First-principles data

amorphous Si3N4 with 4.3 NH2 and 4.3 NH per nm², reaction N-H* + Ru(EtCp)(dmpd) → N-Ru(EtCp)* + Hdmpd (Ru(EtCp)(dmpd) = (2,4-dimethylpentadienyl)(ethylcyclopentadienyl)ruthenium), 1.16 nm² cell by r2SCAN+rVV10 (remark: its edge-sharing tetrahedra may be unusually reactive; one patch of a glass that a learned potential made; the slab has a lower form) → length of the new Ru-N bond in the product 1.94 Å
AlN(0001) with 75% of the surface Al atoms bearing NH<sub>2</sub> and 25% bearing NH<sub>3</sub>, reaction N-H* + Ru(EtCp)(dmpd) → N-Ru(dmpd)* + EtCpH (Ru(EtCp)(dmpd) = (2,4-dimethylpentadienyl)(ethylcyclopentadienyl)ruthenium), lateral cell area: 1.00 nm² by r2SCAN+rVV10 (remark: the polar slab has an unscreened field) → length of the new Ru-N bond in the product 1.90 Å